We ran HSE06 on orthorhombic Bi₄Cs₄La₄SSe in Cmmm and found that its calculated E_gap is 0.00 eV.
When the (010) surface of Sc3As2S in Immm (5.3 Å film) is calculated with HSE06, the calculated E_gap is 0.00 eV.
We ran r2SCAN on a tetragonal AsCuPd₆(100) slab in I4/mmm (thickness t = 4.0 Å) and found that its calculated E_gap is 0.00 eV.
We ran HSE06 on tetragonal Au₄ScV in P4/mmm and found that its calculated E_gap is 0.00 eV.
When a tetragonal Co₃Ga₂V(101) slab in P4/mmm (thickness t = 10.4 Å) is calculated with HSE03, the calculated E_gap is 0.00 eV.
We ran N12-SX on monoclinic BiS₃Sb in C2/m and found that its calculated E_gap is 1.71 eV.
When a (010)-cut slab of AuSe₃SrY (roughly 8 angstroms thick, using the ordered phase's crystallographic axes, outermost selenium atoms replaced by tellurium) is calculated with HISS+SOC, the calculated E_gap is 1.99 eV.
When a pyroxene-type FeGeO₃(001) slab (thickness t = 5.0 Å) is calculated with HSE06, the calculated E_gap is 2.45 eV.
When a tetragonal CoGaRuV(110) slab in P4mm (thickness t = 4.2 Å) is calculated with PBEsol, the calculated E_gap is 0.00 eV.
We ran HSE06 on a tetragonal Co₂Fe₃(110) slab in P4/mmm (thickness t = 7.9 Å) and found that its calculated E_gap is 0.00 eV.
We ran HSE06 on a tetragonal AgAl₃Co₂(110) slab in P4/mmm (thickness t = 10.0 Å) and found that its calculated E_gap is 0.00 eV.
When the (110) surface of NbW2Mo in F-43m (6.7 Å film) is calculated with HSE12, the calculated E_gap is 0.00 eV.
We ran r2SCAN on a hexagonal AlSiY(101̄0) slab in P6̄2m (thickness t = 12.1 Å) and found that its calculated E_gap is 0.00 eV.
When a (101)-cut slab of Ag₄RuY₅ (roughly 10 angstroms thick, using the ordered phase's crystallographic axes, outermost silver atoms replaced by gold) is calculated with PBEsol, the calculated E_gap is 0.00 eV.
When orthorhombic Br₃FeTl in Pnma is calculated with HISS (remark: doubtful), the calculated E_gap is 3.11 eV.
We ran LDA on a two-dimensional (2D) nanosheet of orthorhombic PtTaTe₅ in Cmcm (2 ML) and found that its calculated E_gap is 0.00 eV.